Within HSE, CdZn₅Se₃S₃ (Pmc2₁, #26) is found to have a computed least direct gap of 2.55 eV, a density of 4.78 g/cm³ and an energy above competing phases of 24 meV/atom.

alpha-NaFeO2-type SrHfN₂ was studied in HSE, where its net moment equals 0.0 μB per atom.

Fe₂ZnGa₅ (P4₂/m, #84) was studied in r²SCAN, where its bulk modulus equals 93 GPa.

Within r²SCAN+rVV10, LiMgBr₃ (R3̄, #148) is found to have a volume of 24 Å³ per atom.

Within r²SCAN, the (102) surface plane of YCu₂Si₂ (I4/mmm, #139) is found to have a surface energy of 1.6 J/m².

Within r²SCAN, Mg₂AgIn (P4/mmm, #123) is found to have a shear modulus of 14 GPa and a Young's modulus of 38 GPa.

GeSi₂N₄ (Pm, #6) (temperature: 300) was studied in Boltzmann equation in PET-MAD, on a structure that the potential relaxed and DFT didn't, where its mean lattice thermal conductivity at 300 K by the Boltzmann equation in a learned potential equals 76.86 W/(m K), its mean lattice thermal conductivity with one isotope of each element at 300 K by the Boltzmann equation in a learned potential equals 85.37 W/(m K), its mean width of the phonons, as a share of their frequency, at 300 K by the Boltzmann equation in a learned potential equals 0.20 %, its share of the lattice thermal conductivity that is tunnelling between modes at 300 K by the Boltzmann equation in a learned potential equals 0.00 %, its share of the heat-carrying phonons' scattering that is by four-phonon collisions at 300 K by the Boltzmann equation in a learned potential equals 3.0 % and its free path beyond which half of the heat is carried at 300 K by the Boltzmann equation in a learned potential equals 177.3 nm.

Within r²SCAN+U, CsCoMn₂O₆ (P3̄1m, #162) (temperature: 300) is found to have a share of the heat-carrying phonons' scattering that is by four-phonon collisions at 300 K by the Boltzmann equation in r2SCAN+U of 5.7 % and a free path beyond which half of the heat is carried at 300 K by the Boltzmann equation in r2SCAN+U of 45.0 nm.

Within Boltzmann equation in the hybrid HSE06, ZnCoRhO₄ (P4₁22, #91) (temperature: 300) is found to have a mean lattice thermal conductivity at 300 K by the Boltzmann equation in HSE06 of 49.40 W/(m K), a lattice thermal conductivity in HSE06 at 300 K in the worst direction of 49.0 W/(m K), a ratio of the best direction's lattice thermal conductivity to the worst's at 300 K by the Boltzmann equation in HSE06 of 1.03, a mean width of the phonons, as a share of their frequency, at 300 K by the Boltzmann equation in HSE06 of 0.34 % and a share of the lattice thermal conductivity that is tunnelling between modes at 300 K by the Boltzmann equation in HSE06 of 0.67 %.

LiAlP₂S₆ (P3̄1c, #163) was studied in r²SCAN+rVV10, where its mean linear thermal expansion at 300 K in the full quasi-harmonic approximation by r2SCAN equals 17.5 10⁻⁶/K, its share of the positive part of the expansion at 300 K that modes with a negative Grüneisen parameter cancel, by r2SCAN equals 0.00 %, its lowest thermal expansion in any direction at 300 K by r2SCAN equals 12.5 10⁻⁶/K and its highest thermal expansion in any direction at 300 K by r2SCAN equals 21.9 10⁻⁶/K.

Mg₁₃Ni₁₀O₂₄ (P1̄, #2) (temperature: 300) was studied in Boltzmann equation in r²SCAN+U, where its mean width of the phonons, as a share of their frequency, in r2SCAN+U at 300 K equals 1.2 % and its share of the lattice thermal conductivity that is tunnelling between modes at 300 K by the Boltzmann equation in r2SCAN+U equals 5.71 %.

The (001) surface plane of NaPb₂LaSnSe₅ (Cm, #8) was studied in r²SCAN, where its surface energy equals 0.3 J/m².

Within HSE, Nd₃Ga₅O₁₂ (Ia3̄d, #230) (remark: 4f levels left out) is found to have a computed band gap of 5.0 eV.

Within r²SCAN+rVV10, the (001) surface plane of KNaMg₂H₂F₄ (P4/mmm, #123) is found to have a surface energy of 0.6 J/m².

The (100) surface of Ag2HgSiTe2Se2 (C2) was studied in r²SCAN+rVV10, where its ionization potential equals 5.0 eV.

Within r²SCAN+rVV10, the (401̄) surface plane of PdSiS₃ (C2/m, #12) is found to have a surface energy of 0.2 J/m².